Simulation summary

crystal  space group  system  method  remark  result
Mo1 N2 Zr1  P-6m2  -  DFT-PBEsol  -  N(E) within ~0.2 eV of EF 0.529 states/eV per atom; ⟨vF⟩ 2.598 10⁵ m/s
orthorhombic AgF2  -  2D sheet, 2 monolayers  DFT (LDA)  doubtful  N(E) within ~0.2 eV of EF 0.597 states/eV per atom
Co  -  (111) film, about 8 Å thick, with Pd for the outermost Co  PW91  -  N(E) within ~0.2 eV of EF 0.855 states/eV per atom; spin polarization near EF -52.09 %; largest on-site spin moment 1.775 μB
NiW  P4/mmm  (110) surface, 7.5 Å film  DFT-r2SCAN  -  N(E) within ~0.2 eV of EF 0.893 states/eV per atom
ordered MnP0.5As0.5 (010)  Pmc21  5.9-Å-thick slab  AM05  -  N(E) within ~0.2 eV of EF 0.846 states/eV per atom; spin polarization near EF 9.27 %; largest on-site spin moment 2.874 μB
Ta2V  Fmmm  -  DFT (LDA)  -  N(E) within ~0.2 eV of EF 1.445 states/eV per atom; ⟨vF⟩ 4.072 10⁵ m/s
CoAg  -  (11-20) film, about 8 Å thick ({110} on the underlying cubic axes), with Pd for the outermost Ag  DFT-PBE  -  N(E) within ~0.2 eV of EF 1.173 states/eV per atom; spin polarization near EF -76.78 %; largest on-site spin moment 1.956 μB
Nb1 W1 (001)  P21/m  5.3-Å-thick slab  DFT-PBE  -  N(E) within ~0.2 eV of EF 1.115 states/eV per atom
Ir1 Pt1 Si2 (001)  P21/m  12.1-Å-thick slab  r²SCAN+SOC  -  N(E) within ~0.2 eV of EF 0.284 states/eV per atom
P3 Sn1 (10-11)  R-3m  5.4-Å-thick slab  PBE+D3  -  N(E) within ~0.2 eV of EF 0.259 states/eV per atom
hcp Au  P63/mmc  (0001) surface, 12.2 Å film  DFT-r2SCAN  -  N(E) within ~0.2 eV of EF 0.293 states/eV per atom
ordered Zr0.5Ti0.5N (11-20)  P-6m2  4.6-Å-thick slab  DFT-PBEsol  -  N(E) within ~0.2 eV of EF 0.731 states/eV per atom
CSi4  C2/m  (010) surface, 3.5 Å film  DFT-PBE  -  N(E) within ~0.2 eV of EF 0.220 states/eV per atom
WMoSi4  C2/m  -  WC  -  N(E) within ~0.2 eV of EF 0.090 states/eV per atom
ordered Zr0.5Ti0.5Te2  P2/m  2D sheet, 1L  DFT (LDA)  doubtful: the k-mesh, or the interpolation on it, may be too coarse  N(E) within ~0.2 eV of EF 0.345 states/eV per atom
Fe1 Se1  P4/nmm  2D sheet, 4 monolayers  rev-vdW-DF2  doubtful  N(E) within ~0.2 eV of EF 0.746 states/eV per atom
Ta2 W3 (010)  Fmmm  4.6-Å-thick slab  DFT-PBE  -  N(E) within ~0.2 eV of EF 1.267 states/eV per atom
La3 Mg1 (111)  Pm-3m  8.7-Å-thick slab  DFT-PBEsol  -  N(E) within ~0.2 eV of EF 1.321 states/eV per atom
C3 Ta1 Zr2 (10-10)  P-3m1  5.6-Å-thick slab  DFT-PBEsol  -  N(E) within ~0.2 eV of EF 0.373 states/eV per atom
As1 In2 N1  P3m1  -  AM05  -  N(E) within ~0.2 eV of EF 0.200 states/eV per atom
Ge1 Ni1 Pd1 Si1 (001)  P21  16.7-Å-thick slab  DFT-PBEsol  -  N(E) within ~0.2 eV of EF 0.394 states/eV per atom
marcasite FeTe2  Pnnm  (001) surface, 5.8 Å film  DFT-PBEsol  doubtful  N(E) within ~0.2 eV of EF 1.283 states/eV per atom
C1 In1 Nb1 Sc1 (10-10)  P63mc  14.1-Å-thick slab  DFT-PBEsol  -  N(E) within ~0.2 eV of EF 0.588 states/eV per atom
In1 P3 Sb2  P-6m2  -  r²SCAN+D3(BJ)  doubtful  N(E) within ~0.2 eV of EF 0.318 states/eV per atom